First-principles data

compound	symmetry	case	functional	average outward displacement of the defect's nearest neighbors [Å]	greatest distance moved by any host atom [Å]
ordered Hg0.25Zn0.75S0.25Te0.75	P3m1	neutral mercury antisite on the zinc site (next to 3 S and 1 Te), supercell of 32 atoms	r²SCAN	0.166	0.185
Sn2Ca6O	P-3m1	neutral calcium-site vacancy, supercell of 27 atoms	r²SCAN	0.173	0.302